WC gives the Ni-In compound Ni2In [P-3m1] (remark: doubtful: it includes the strain energy of another functional's geometry) a structural energy difference relative to the P63/mmc form of -25.87 meV per atom. HSE06 predicts that the Mg-Zn-Al compound Mg2ZnAl [P4mm] (remark: doubtful: it includes the strain energy of another functional's geometry) has a structural energy difference relative to the P63/mmc form of -33.70 meV per atom. PBEsol+D3 predicts that the Ca-Cu-Bi compound CaCuBi [P6_3mc] (remark: doubtful: it includes the strain energy of another functional's geometry) has a structural energy difference relative to the P63/mmc form of -18.02 meV per atom. LDA predicts that the titanium oxide TiO2 [P6_222] (started as P6222) has a structural energy difference relative to the P63/mmc form of -5.14 meV per atom. RPA@r²SCAN gives the indium selenide InSe [P6_3/mmc] (started as wurtzite) a structural energy difference relative to the P63/mmc form of 274.6 meV per atom. vdW-DF3-opt1 predicts that wurtzite HgSe has a structural energy difference relative to the P63/mmc form of -98.46 meV per atom.